SiMe3(OMe) adsorbed on W(110), with half a layer of O in threefold hollows (2×1), undissociated, 0.88 molecules/nm² | r²SCAN+rVV10 (remark: at best metastable, as a reacted form is lower in r2SCAN+rVV10) | surface deformation energy: 0.13 eV | adsorbate distortion energy: 0.25 eV | interaction energy between the distorted adsorbate and distorted surface: -1.23 eV | dispersion component of the adsorption energy from the nonlocal correlation functional: -0.60 eV
ferroelectric Pca2_1 Hf₀.₅Zr₀.₅O₂(001) film sandwiched between Ti-terminated TiN(111) electrodes under short-circuit conditions, t = 8 cation layers, ordered alloy, B1 TiN strain-matched to the film, abrupt monodomain model, P = 0 for cubic fluorite, 1/6 excess O per outermost cation at the top interface, P pointing from top to bottom | PBEsol with a finer k-mesh on r²SCAN+rVV10 geometries (remark: the same calculation in HSE06 missed its lab check; the film became distorted at an interface) | electron injection barrier at the electrode from which the polarization points away: 0.65 eV | electron SBH at the interface on the head side of the polarization vector: 0.46 eV | E_F − E_V at the interface that the polarisation points away from: 3.37 eV | φ_Bp at the interface where P points from the film into the electrode: 3.56 eV
adsorbed SiH₂I₂ on the hydroxylated (1̄11) surface of monoclinic ZrO₂, with 4.5 bridging OH groups per nm², undissociated, 0.75 molecules/nm² | r²SCAN+rVV10 (remark: at best metastable, as a reacted form is lower in r2SCAN+rVV10; a bond of the surface opens) | net Bader charge of the adsorbate: 0.18 e | adsorbate-induced shift of the vacuum level: 1.29 eV
NH₂/t-MoSi₂(112), Si-terminated surface, surface cell area 1.24 nm² | rev-vdW-DF2 (remark: the surface itself rearranges) | electron work function at a surface coverage of 9.7 nm⁻²: 2.99 eV | layer-averaged Bader charge of the adsorbates at a surface density of 9.7 nm⁻²: -0.77 e | electron work function at a surface coverage of 12.9 nm⁻²: 2.57 eV | layer-averaged Bader charge of the adsorbates at a surface density of 12.9 nm⁻²: -0.77 e | electron work function at a surface coverage of 13.7 nm⁻²: 2.81 eV | layer-averaged Bader charge of the adsorbates at a surface density of 13.7 nm⁻²: -0.77 e
the gas-phase ion-pair formation e⁻ + Cu(OAc) → Cu⁺ + OAc⁻ + e⁻ | B2GP-PLYP-D3(BJ)//ωB97X-D3(BJ) (remark: not checked against measurements) | 0 K thermochemical limit for the reaction: 8.08 eV
amorphous indium gallium oxide with an atomic In:Ga ratio of 1:1, Ga atom (bonded to 4 O; 3.53 Å from the defect) at an O vacancy holding one H (charge -1; as H on metal; the missing O was bonded to 1 In and 2 Ga; nearest metals Ga at 1.9 Å, Ga at 2.1 Å, In at 2.2 Å, In at 3.5 Å and Ga at 3.7 Å) | LAK on r²SCAN geometries (remark: such values missed their lab check; a learned potential made the glass; metals trap two of the electrons, and in HSE06 such forms are almost never as stable as charge +1; the sign means little, as η is near 1) | C_Q (e²qQ/h) of ⁷¹Ga: 12.8 MHz
amorphous phase of In-Ga-Zn-O with 3:1:2 cation stoichiometry, Ga atom (bonded to 4 O at 1.85 to 1.90 Å), quenched structure 1, no defects | r2SCAN (remark: such values missed their lab check; a learned potential made the glass) | C_Q (e²qQ/h) of ⁷¹Ga: -16.3 MHz | quadrupolar asymmetry parameter η_Q: 0.82
solid Ru(C5Me5)(C5H7N2) (C5H7N2 has SMILES Cc1cc(C)[n-]n1), molecular solid, SG P212121, 4 f.u./primitive cell | r²SCAN+rVV10//rev-vdW-DF2 (remark: the same calculation in rev-vdW-DF2 missed its lab check on differences between like compounds) | electronic sublimation energy (no vibrational corrections): 127.3 kJ/mol | ΔH_subl at T = 298 K: 120.7 kJ/mol
gas-phase dissociative ionization e⁻ + Mo(EtCp)(CO)2(NO) → Mo(EtCp)(CO)2⁺ (rearranged) + NO + 2 e⁻ | PBE0-D3(BJ)//ωB97X-D3(BJ) (remark: not checked against measurements; a ground state's spin is unsure) | 0 K thermochemical limit for the reaction: 10.17 eV
wurtzite AlN with 25% Mg and 25% Si on the cation sublattice, zero stress, one Al₂₄Mg₁₂Si₁₂N₄₈ special quasirandom structure (SQS) | LDA (remark: the same calculation in r2SCAN+rVV10 missed its lab check) | ε_∞,⊥: 4.53 | ion-clamped dielectric constant parallel to c: 4.73
melt-quenched amorphous InGaZnO₄ (quench rate 3 K/ps), O atom (bonded to 2 In and 2 Zn; 3.58 Å from the defect) at an O vacancy holding one H (charge -1; as H on metal; the missing O was bonded to 1 Ga and 2 Zn; nearest metals Ga at 1.8 Å, Zn at 2.0 Å, Zn at 2.7 Å, Ga at 3.0 Å and Ga at 3.3 Å) | r2SCAN (remark: such values missed their lab check; a learned potential made the glass; metals trap two of the electrons, and in HSE06 such forms are almost never as stable as charge +1; includes a lasting rearrangement of the glass; the sign means little, as η is near 1) | oxygen-17 quadrupolar coupling C_Q: 2.74 MHz | quadrupolar asymmetry parameter η_Q: 0.97
amorphous indium zinc oxide with an atomic In:Zn ratio of 1:3, In atom (bonded to 6 O; 3.77 Å from the defect) at an O vacancy holding one H (charge -1; as H on metal; the missing O was bonded to 4 Zn; nearest metals Zn at 1.3 Å, Zn at 1.7 Å, Zn at 1.7 Å, Zn at 2.8 Å and In at 3.3 Å) | r2SCAN (remark: such values missed their lab check, which had only other elements; a learned potential made the glass; it may ionize in a larger cell; metals trap two of the electrons, and in HSE06 such forms are almost never as stable as charge +1; includes a lasting rearrangement of the glass) | nuclear quadrupole interaction constant C_Q(¹¹⁵In): -125 MHz | quadrupolar asymmetry parameter η_Q: 0.68